α-rubidium azide, Ba on the Rb site (BaRb), on 1 of 8 sublattice sites; PBEsol (remark: doubtful); net spin magnetization integrated over the cell 0.311 μ_B; max. atomic spin moment ms 0.013 μ_B
Cs2PoCl2Br4 (I4/mmm), S substituting for Br, 1 in 16; vdW-DF-cx; net spin magnetization integrated over the cell 1 μ_B; max. atomic spin moment ms 0.814 μ_B